| compound | system | functional | remark | log10 of the uptake rate ratio of Cu(111) to SiOCH at 150 °C | log10 of the uptake rate ratio of Cu(111) to SiOCH at 250 °C |
|---|---|---|---|---|---|
| uncovered Cu(111) compared with a SiOCH surrogate, methylated amorphous SiO2 carrying 2.8 Si-bound CH3 and 1.4 OH per nm² | initial uptake of RuO4 after the inhibitor 1-hexyne (100 Pa; a full layer wherever it stays), P_prec = 10 Pa | transition-state theory on rev-vdW-DF2//r2SCAN+rVV10 (no better than guessing on published processes) | this method missed its lab check on sticking probabilities; first steps on ideal surfaces, not a film's selectivity; one patch of a glass that a learned potential made; the slab may have a lower form; this approach missed its lab check on selectivity; uptake on Cu(111) is rough; uptake on SiOCH may be too low | 13.8 | 4.6 |